Computed values

## Li8Pd5H6 (space group I4/mmm)
r2SCAN results
theoretical band gap: 0.00 eV

## LiYCu2P2 (space group P-3m1, #164)
r2SCAN results
formation energy: -0.91 eV per atom